Au (Fm-3m), free-standing 0.47 nm diameter [100] nanowire, 4 atoms per repeat by DFT (r2SCAN) (remark: not checked against measurements) => energy ΔE above the bulk crystalline phase (T = 0 K) 1.345 eV atom⁻¹, surface excess energy based on nominal area at 0 K 1.43 J/m²
InGaZnO4 in the amorphous state, O atom (bonded to 2 In and 1 Ga; 2.85 Å from the defect) at an O vacancy holding two H (charge +2; as one H on metal and a hydroxyl; the missing O was bonded to 1 In, 1 Ga and 1 Zn; nearest metals Ga at 1.8 Å, In at 2.4 Å, Zn at 2.5 Å, Zn at 3.0 Å and Ga at 3.6 Å) by DFT (r2SCAN) (remark: such values missed their lab check; a learned potential made the glass) => ¹⁷O quadrupolar coupling constant C_Q 4.49 MHz, EFG asymmetry parameter η 0.17
LiPt7 (Fm-3m) by RPBE (remark: not checked against measurements) => specific Sharvin conductance, (001) plane 1.37 ×10¹⁵ S/m², specific Sharvin conductance, (110) plane 1.37 ×10¹⁵ S/m², specific Sharvin conductance, (111) plane 1.29 ×10¹⁵ S/m², orientation-averaged ballistic conductance per unit area 1.37 ×10¹⁵ S/m²
dehydrated amorphous SiO2 surface exposing strained silicon atoms and bearing 1.4 free OH groups per square nanometer, C atom (in C2H5S; bonded to 3 H and C) of reacted EtSH (split into C2H5S (on Si) and H (on O)), coverage 0.69 per nm² by r2SCAN+rVV10 (remark: one small patch, and a learned potential made the glass; the surface is metastable, as it has a lower form; other products may be lower) => C–H bond length 1.09 angstrom, d(C–C) 1.51 angstrom, z coordinate relative to the highest non-hydrogen atom of the slab without adsorbate -0.8 angstrom
HfNI2 adsorbed on HfN(100) exposing both Hf and N atoms by r2SCAN+rVV10//rev-vdW-DF2 (remark: the same calculation in rev-vdW-DF2 missed its lab check; the program warned about an electronic state) => ΔEf [Hf(s), HI(g), NH3(g), H2(g) reference] -6.15 eV
wurtzite AlN with 16.7% In and 16.7% Y on the cation sublattice, stress-free, one quasi-random Al32In8Y8N48 cell by DFT (PBEsol) => longitudinal bulk acoustic wave velocity along the c axis, open circuit 7.95 km/s
Rh3Se8 (R-3), r2SCAN structure by HSE06 + Boltzmann transport with a constant mean free path (remark: the same calculation in r2SCAN missed its lab check; so anisotropic that a polycrystal's value can lie far from the mean) => 295 K ordinary Hall coeff. (low field, B along a, − for electrons, + for holes) -17.7 ×10⁻¹⁰ m³/C, low-field ordinary RH (295 K, H ∥ c) -12.5 ×10⁻¹⁰ m³/C, ordinary Hall effect (OHE) coefficient averaged over orientations at 295 K (weak field, negative for electrons) -15.9 ×10⁻¹⁰ m³/C
Cl-terminated Si0.5Ge0.5(100)-(2×1) (one Cl per dimer atom), recoil ejection of GeCl from the surface, kick along the outward normal to the group GeCl as a whole, which has 1 Ge-Ge and 2 Ge-Si bonds to the surface and whose Ge lies 2.07 Å below the highest atom, 1.22 nm² cell at 0 K, one trajectory after a recoil of 7.664 eV by r2SCAN molecular dynamics => Ek of GeCl normal to the surface (t = 15.04 fs) 6.76 eV, Ek of GeCl normal to the surface (t = 30.61 fs) 4.94 eV, Ek of GeCl normal to the surface (t = 48.22 fs) 3.38 eV, Ek of GeCl normal to the surface (t = 72.8 fs) 2.51 eV, Ek of GeCl normal to the surface (t = 96.65 fs) 1.99 eV, Ek of GeCl normal to the surface (t = 124.47 fs) 1.52 eV
germanium-I, V_Ge, net spin 0 μB at charge 0 and 1 μB at charge -1 by HISS (remark: the spin is unsure; such values missed their lab check) => emission linewidth at 0 K for electron capture by the 0 charge state 0.08 eV, FWHM at 0 K of the luminescence from hole capture by a centre of charge -1 0.06 eV
Mo3Al (Pm-3n), stoichiometric crystal by RPBE + transition-state theory with r2SCAN vibrations (remark: the same calculation in r2SCAN missed its lab check on diffusion in compounds; a lower path may exist) => Ea of the formula-unit net-transport diffusivity (not tracer) at 300 °C 6.65 eV, base-10 logarithm of the diffusion coefficient for net transport of the compound as whole formula units, non-tracer, in cm²/s, at 100 °C -86.4, base-10 logarithm of the diffusion coefficient for net transport of the compound as whole formula units, non-tracer, in cm²/s, at 300 °C -55.1, base-10 logarithm of the diffusion coefficient for net transport of the compound as whole formula units, non-tracer, in cm²/s, at 400 °C -46.4
gaseous GaMePh, name: methyl(phenyl)gallium by ωB97M-V//ωB97X-D3(BJ) => RMS orbital radius of the additional electron in the relaxed negative ion 2.1 angstrom
YAG (Y3Al5O12) (Ia-3d), Hf on Al's site, on the 16a site with 6 O neighbours at a mean 1.92 Å, with the pure elements as reservoirs by hybrid DFT (HSE06) (remark: a hybrid suits this metal reservoir poorly; not checked against measurements) => E_form (EF at midgap) -1.46 eV, thermodynamically stable charge state at EF = E_VBM + Eg/2 1 e, defect formation energy at the valence band maximum (q = +1) -4.61 eV